Calculated properties

We ran RPBE on one W adatom on the Pt(111) surface biaxially compressed by 1.5% (remark: the same calculation in r2SCAN+rVV10 missed its lab check on metal adatoms) and found that its adsorption energy referenced to the isolated gas-phase atom (negative if bound) is -5.568 eV.